At the r²SCAN level, BiO4Sc (Cmmm) (biaxial ε_∥ = -0.5%, (010) plane) shows a volume of 12.9 Å3/atom.
At the PET-OMat-S (machine-learned potential) level, WMo6 (I4/mmm) shows a volume of 15.8 Å3/atom.
According to GGA-PBEsol, Cr4Ta3 (I4/mmm) (remark: without LO-TO splitting) has a highest Γ-point phonon frequency of 340 1/cm.
At the OFR2 level, Ir3Te4 (R-3m) (remark: doubtful: it includes the strain energy of another functional's geometry) shows a formation energy of -0.09 eV per atom.
According to GGA-PBEsol, CoSbU (F-43m) has a volume of 20.2 Å3/atom.
According to vdW-DF-cx, Ba4SiGe3N8 (P-4) has a calculated band-gap energy of 2.38 eV.
At the vdW-DF-cx level, AuCo2Zr2 (Immm) shows a density of states N(E) averaged over approximately E_F ± 0.2 eV of 0.888 states/eV per atom, a spin polarization near the Fermi level of -4.79 % and a largest atomic spin magnetic moment of 0.272 μB.
At the GFN1-xTB (tight binding) level, GaAl3SbAs3 (P3m1) (-1.2% biaxial strain in the (0001) plane) shows a strain energy E_s of 2.735 meV atom⁻¹ and a mean in-plane stress σ_∥ (positive = tensile) of -1.618 GPa.
At the r²SCAN level, MgPb2Se5Sn2 (R3m) shows a ρ of 6.620 g/cm³, an average nearest-neighbor distance ⟨d_NN⟩ of 2.958 Å, a unit-cell parameter a of 4.222 Å, a c-axis lattice parameter of 52.22 Å and a ⟨d_NN⟩ (Se site, 6-fold coordination) of 2.998 Å.
At the rev-vdW-DF2 level, Nb3TeI7 (P3m1) (+1.6% uniaxial strain along [11-20]) shows a strain energy E_s of 1.779 meV atom⁻¹ and an axial stress under uniaxial loading (tensile positive) of 1.161 GPa.
According to GGA-PBEsol, Al2As5In4N (P3m1) has a R(589 nm) of 35.56 %, a n(589 nm) of 3.872, a 589 nm extinction coefficient of 0.548, a n(193 nm) of 1.240 and a 193 nm extinction coefficient of 2.355.
At the TASK level, CaSnTe2 (P4/mmm) shows a hole effective mass (harmonic mean over directions) of 0.052 m0.
According to r²SCAN, AlGa2P3 (Cm) has a hole effective mass (harmonic mean over directions) of 0.266 m0.
At the GGA-PBEsol level, AsSe3Tl3 (R3m) (+0.75% uniaxial deformation along [1-100]) shows a strain energy E_s of 0.085 meV atom⁻¹ and an axial stress under uniaxial loading (tensile positive) of 0.143 GPa.
According to optPBE-vdW, LuPdSn2 (P4/nmm) has a density of states N(E) averaged over approximately E_F ± 0.2 eV of 0.516 states/eV per atom.
According to r²SCAN, B2SeSn4Te (P-6m2) has a volume of 20.8 Å3/atom.
According to HSE, FeOSe (P21/c) (at a pressure of 15 GPa) has a calculated minimum vertical band gap of 2.973 eV.
At the WC level, a sheet of K2O (on the lattice of Tl2O) shows a min. optical phonon freq. at Γ (imag. as negative) of 139.6 1/cm.
At the vdW-DF3-opt1 level, Sc5SiTe4 (I4/m) shows a density of states N(E) averaged over approximately E_F ± 0.2 eV of 0.618 states/eV per atom.
At the GGA-PBEsol level, Ba3Mo2O9 (R-3m) shows a volume of 13.8 Å3/atom.
According to SevenNet-0 (machine-learned potential), Fe5MnPt6 (Cmmm) (remark: not the ground state) has a G_VRH of 43.38 GPa, a Young's modulus E in the Hill approximation of 116.0 GPa, a Hill-averaged Poisson ratio of 0.337, a v_L (polycrystal) of 3.429 km/s, a transverse elastic wave velocity in the polycrystal of 1.700 km/s and an elastic Debye temperature θ_D of 236.4 K.
According to Stillinger-Weber (force field), CdS3TeZn3 (R3m) has a min. optical phonon freq. at Γ (imag. as negative) of 107.5 1/cm.
At the r²SCAN level, Mn2Co2Nb2O9 (P1) shows a net spin moment of 0.00 μ_B/atom.
According to PBEsol+DMFT, Co2Pt (Cmcm) (-2.4% uniaxial deformation along [100]) has a largest lasting magnetic moment of any d shell in the paramagnetic regime of 0.965 μB, a largest instantaneous d-shell moment m_inst of 1.690 μB and a mass enhancement factor of 2.311.
According to PET-MAD-S 1.6 (machine-learned potential), Hf3Zr3CoBi2 (P-62m) (-0.5% biaxial strain in the (0001) plane) has a volume of 21.6 Å3/atom.
At the PET-OMAD-S (machine-learned potential) level, CSi6Sn3 (Imm2) shows a formation energy of 0.33 eV per atom.
According to r²SCAN, AlGaN2 (Cm) (biaxial ε_∥ = +1.5%, (100) plane) has an electron effective mass of 0.25 m0.
At the SevenNet-l3i5 (machine-learned potential) level, Cd2PbSe4Zn (Pm) shows a compression modulus of 39 GPa.
According to r²SCAN, Ba2CoLaO6 (Fm-3m) (biaxial ε_∥ = +1%, (001) plane) has a spin polarization near the Fermi level of -99.99 %, a largest atomic spin magnetic moment of 1.488 μB and a mean in-plane stress σ_∥ (positive = tensile) of 2.783 GPa.
According to GGA-PBEsol, Hg2U (P6/mmm) has a ρ of 16.18 g/cm³, an average nearest-neighbor distance ⟨d_NN⟩ of 2.934 Å, a unit-cell parameter a of 5.061 Å, a c-axis lattice parameter of 2.957 Å and a ⟨d_NN⟩ (Hg site, 11-fold coordination) of 3.121 Å. Measurements on Hg2U (P6/mmm) find a density of 15.29 g/cm³ (hexagonal) and a = 4.99, c = 3.23 Å (C32).
According to GGA-PBEsol, F3In (Pm-3m) (using the ScF3 cell parameters) (remark: without LO-TO splitting) has a highest Γ-point phonon frequency of 662 1/cm.
At the BEEF-vdW level, SSc4Zr (C2/c) (at a pressure of 0.5 GPa) shows a calculated band-gap energy of 0.00 eV.